compound & space group & system & method & remark & result \\
\hline
amorphous InGaZnO_x (In/Ga/Zn molar ratio 1/4/1) & - & Ga atom (bonded to 4 O at 1.81 to 1.92 Å), defect-free, melt-quenched sample 6 & r2SCAN & such values missed their lab check; a learned potential made the glass; the sign means little, as η is near 1 & quadrupole coupling C_Q of ⁷¹Ga -17.3 MHz; field-gradient asymmetry η 0.91 \\
In atom dissolved interstitially in amorphous TiB2 & - & relaxed from the largest voids, site-averaged & r2SCAN & a learned potential made the glass & Bader charge of In (at rest) 0.49 e; Bader volume of In (at rest) 16.5 Å³; magnetic moment of In (at rest) 0 μB; distance from In to its nearest atom (at rest) 2.33 Å \\
amorphous Ga-Zn oxide (Ga:Zn = 1:1) & - & Zn atom (bonded to 4 O at 1.89 to 2.21 Å), defect-free, quenched sample 4 & r2SCAN & such values missed their lab check; a learned potential made the glass & quadrupole coupling C_Q of ⁶⁷Zn -34.3 MHz; field-gradient asymmetry η 0.89 \\
aqueous etch step in which the Si-O bond of the Sn-silicate cluster SiF3-OSn(OH)3 is acid-hydrolyzed with H3O⁺ & - & 1 M etchant, 3 more waters treated explicitly, associative channel & ωB97M-V/C-PCM//B3LYP-D4 & this method missed its lab check; includes the metal's uptake of water; the metal may hold too few waters; forms with a further bridge, which can be much lower, were left out & Gibbs energy of the reactant complex relative to the separated reactants (25 °C) -30.3 kJ/mol; Gibbs energy of the first transition state relative to the separated reactants (Si-O forms and H transfer, 25 °C) 0.0 kJ/mol; Gibbs energy of the first intermediate relative to the separated reactants (adduct, 25 °C) -13.3 kJ/mol; Gibbs energy of the second intermediate relative to the separated reactants (adduct, 25 °C) -17.6 kJ/mol; Gibbs energy of the third transition state relative to the separated reactants (Si-O breaks, 25 °C) -5.1 kJ/mol; Gibbs energy of the product complex relative to the separated reactants (25 °C) 2.0 kJ/mol \\
vitreous HfAl2O5 & - & reaction Al-O + HCl → Al-Cl + H-O of one molecule with one Al-O bond, one scissile bond of 1.8 Å chosen for a low-energy transition state and product, 4 O around the attacked Al, 3 Al around the leaving O at 120° and 131° to the scissile bond & rev-vdW-DF2 on r2SCAN+rVV10 geometries & the same calculation in r2SCAN+rVV10 missed its lab check on reaction energies; a learned potential made the glass; other bonds change too; the search is unsure in glasses with a metal; the molecule falls apart with no barrier; includes a lasting rearrangement of the glass & reaction energy (from the free gas and the empty glass, negative if favourable) 0.02 eV \\
interstitial O in amorphous In-Ga-Zn-O with an In:Ga:Zn atomic ratio of 3:1:1 & - & site where the defect of charge 0 relaxes into a peroxide species, one O with Zn and Ga neighbors at 1.97 and 2.04 Å, its partner with In neighbors at 2.09 and 2.19 Å & r2SCAN & a learned potential made the glass; not checked against measurements, and a related check on crystals missed; the RPA puts such levels lower in energy; one site in one model; includes a lasting rearrangement of the glass & transition level below conduction band (0/-2) 0.41 eV \\
silicon carbodiimide nitride & #41 & Mo_C defect & HSE06 & less sure for a partly filled d or f shell; the carriers may be the host's own; a charge may not be stable; the host's gap may be too narrow & transition level above valence band (-2/-3) 4.89 eV; transition level below conduction band (-2/-3) 0.89 eV \\
amorphous InGaZnO_x (In/Ga/Zn molar ratio 3/2/1) & - & Ga atom (bonded to 5 O at 1.87 to 2.21 Å), defect-free, melt-quenched sample 4 & HSE06 on r2SCAN geometries & such values missed their lab check; a learned potential made the glass & quadrupole coupling C_Q of ⁷¹Ga 17.6 MHz \\
C_N (inner site) in free-standing monolayer MoSi2N4 & - & - & rev-vdW-DF2 & - & most stable charge with Fermi level in mid gap -1 e \\
pristine GaAs(110) & - & etch step (*AsCl)(*Cl)GaCl2 → the surface without it + GaCl3(g) (GaCl3 leaving; once the site has reacted with 3 Cl2), lateral cell size: 1.35 nm² & HSE06-D3(BJ)//r2SCAN+rVV10 & not checked against measurements & reaction energy (to the separated products) 1.28 eV \\
interstitial C near the interface of SiO2 on the polar faces of 4H-SiC & - & 2.1 Å into the amorphous SiO2 from interface 1, the Si face, (0001), of 4H-SiC against SiO2, bonded to 1 O at charge +2, bonded to 1 H + 1 O + 1 Si at charge -1 & r2SCAN & one site in one model; its rebonding leaves an atom further out short of a bond; the defect moves or rebonds away from this site; its depth differs with its charge; the same calculation in HSE06 missed its lab check & transition level above valence band of 4H-SiC (+2/0) 0.59 eV \\
monoclinic ZrO2 & P21/c & Sc on Zr's site next to a vacancy of O, in its lowest form at each charge & HSE06 & not checked against measurements & change in formation energy at a hydrostatic volume change of -1.5% (charge +1, Fermi level at the valence band top) -26 meV; change in formation energy at a hydrostatic volume change of +1.5% (charge +1, Fermi level at the valence band top) 13 meV; change in formation energy at -2% biaxial strain in the (001) plane (charge +1, Fermi level at the valence band top) -147 meV; change in formation energy at +2% biaxial strain in the (001) plane (charge +1, Fermi level at the valence band top) 21 meV; change in formation energy at -1% strain under uniaxial stress along [100] (charge +1, Fermi level at the valence band top) -20 meV; change in formation energy at +1% strain under uniaxial stress along [100] (charge +1, Fermi level at the valence band top) 16 meV \\